Simulation summary

| formula | space group | system | functional | remark | result |
|---|---|---|---|---|---|
| one germanium atom incorporated on the tantalum sublattice of TaSi2 at 0.8 Å below the silicon-terminated (10-12) face | - | Ge shifts off the site during geometry optimization | BEEF-vdW on rescaled rev-vdW-DF2 geometries | the same calculation in rev-vdW-DF2 missed its lab check on pure metals; a host atom moved far off its site | E_f(Ge_Ta) with respect to solid Ge and Ta 2.03 eV; segregation energy ΔE_seg referenced to a like site 4.2 Å beneath the surface (negative values favour this site) -2.46 eV |
| 4H-silicon carbide | P63mc | interstitial titanium atom, lowest-energy structure taken separately for each charge | DD-r2SCAN | the spin is unsure; not checked against measurements | lowest eigenvalue of the elastic dipole tensor in charge state 0 (positive for lattice expansion) 6.8 eV; intermediate eigenvalue of the elastic dipole tensor in charge state 0 (positive for lattice expansion) 20.3 eV; largest principal value of the elastic dipole tensor in charge state 0 (positive for lattice expansion) 29.3 eV |
| low-cristobalite SiO2(101) with 4.9 single silanol groups per square nanometre | - | reaction O-BCl2* + H2O + H2O → O-BCl(OH)* + HCl + H2O (co-reactant's ligand exchange; following O-H* + BCl3 → O-BCl2* + HCl; the grafted B is bonded to one O of the surface), A = 1.63 nm² per surface cell | ωB97M-V//r2SCAN+rVV10 | not checked against measurements | E_coads of both molecules before reaction, negative = bound -1.59 eV; reaction energy after desorption of the gaseous product, relative to the separated reactants -0.52 eV; ΔE_rxn from the separated reactants to the separated products, at the most favourable site found -0.65 eV; energy of the adsorbed products relative to the separated reactants, before desorption -1.38 eV; total E_des of the two product gases 0.86 eV |
| a-InGaZnO4 cooled at a rate of 3 × 10¹² K/s | - | O atom (bonded to 1 In, 2 Ga and 1 Zn at 1.89 to 2.45 Å), quenched, defect-free, sample ID 4 | r²SCAN | such values missed their lab check; a learned potential made the glass | C_Q(¹⁷O) 3.10 MHz; EFG asymmetry parameter η 0.63 |
| Co(CH3C(CH2)CH3)(tmeda)Cl adsorbed on Al/Co-terminated CoAl(110) | - | tmeda: tetramethylethylenediamine | rev-vdW-DF2 | this method missed its lab check; a bond is so stretched that an adsorbate may be little more than its pieces | formation energy E_f with respect to solid cobalt and gaseous CH4, NH3, HCl and H2 6.84 eV |
| Ge–Ge bond scission in the Ge model cluster Ge(GeH3)2(OH)–GeH3 by F⁻(aq) | - | adduct-free direct pathway, 1 M etchant, 3 added explicit waters | r2SCAN-D4/SMD//B3LYP-D4 | this method missed its lab check; the change with temperature is unreliable; ωB97M-V's barriers for Ge and SiGe are far above those from measured etch rates | log₁₀(k_TST/s⁻¹) per bond (80 °C, [etchant] = 1 M) -5.7 |
| pristine monoclinic ZrO2(-111) | - | surface Zr atom (bonded to H and 6 O; 1.3 Å below the adsorbate-free surface's top heavy atom) beside reacted SiHMe3 (split into C3H9Si (on O) and H (on Zr)), adsorption density 0.75 nm⁻² | HSE06 ΔSCF on r2SCAN+rVV10 geometries | its lab check passed, but had no case like this; other products may be lower; less sure for a transition metal in a compound | Zr 3d5/2 core-level shift with respect to the substrate line -0.36 eV |
| bilayer of a-HfO2 on top of a-InGa3Zn2O8 | - | O atom (bonded to 2 Ga at 1.94 to 2.15 Å, 1 Zn at 1.98 Å and 1 In at 2.21 Å; 2.3 Å from the defect's centre; 4.7 Å into the amorphous InGa3Zn2O8 from the interface) at an O vacancy (charge +2; 4.1 Å into the amorphous InGa3Zn2O8 from the interface) in a stack | PBEsol ΔSCF on HSE06 geometries | atoms' shifts narrowly missed their lab check; one small model of the interface; includes a wider rearrangement of the stack; atoms move off their sites | O 1s CLS vs. the same atom with the defect absent 0.92 eV; initial-state component of the O 1s CLS vs. the same atom in the defect-free cell 1.09 eV; ΔE_B^final(O 1s), screening term only, vs. the same atom without the defect -0.17 eV |
| Ti(C6H6) adsorbed on Si-terminated TiSi(210) (axes b < c < a) | - | - | rev-vdW-DF2 | this method missed its lab check | formation energy, ΔE_form, using solid Ti, CH4 gas and H2 gas as references 5.10 eV |
| ferroelectric orthorhombic hafnium oxide | - | interstitial silicon atom | r²SCAN | - | nearest-neighbour Si–O distance, charge state +4 1.77 Å; nearest-neighbour Si–O distance, charge state +2 1.66 Å; nearest-neighbour Si–O distance, charge state 0 1.73 Å; nearest-neighbour Si–O distance, charge state -2 1.77 Å; nearest-neighbour Si–Hf distance, charge state -4 2.45 Å |
| bcc Mo(110)/TaN(111)/bcc Mo(110) junction with 7 atomic layers of Ta-terminated rock-salt TaN | - | stack listed bottom to top, 6:5:6 surface unit cells, maximum strain 0.9%, twist between close-packed rows of successive crystals 19° then 19° | PBEsol | the same calculation in r2SCAN missed its lab check; an idealized interface | work of adhesion between the TaN and the upper Mo 5.42 J/m^2 |
| OH-terminated amorphous Al2O3 (7.2 OH nm⁻²) | - | C atom (bonded to 2 H, C and S) of intact adsorbed EtSH, adsorption density 0.90 nm⁻² | r2SCAN ΔSCF on r2SCAN+rVV10 geometries | its lab check passed, but had no case like this; one small patch, and a learned potential made the glass; the surface is metastable, as it has a lower form | C 1s binding energy (referenced to the vacuum level of the adsorbate-free surface, calibrated to one measured line) 291.27 eV |